With B3LYP-D4/C-PCM, we obtain for the second transition state in the aqueous cleavage of the Sc-O bond of ScF2(H2O)-OSc(OH)2(H2O) (a cluster model of Sc2O3) by F⁻ (3 further explicit waters, etchant at 1 mol/L, a path on which the metal first binds the new group; at this point: 2 H transfers) a Sc–O_LG distance (LG: leaving group) of 2.265 Å and a magnitude of the unstable-mode frequency of 1204 cm-1.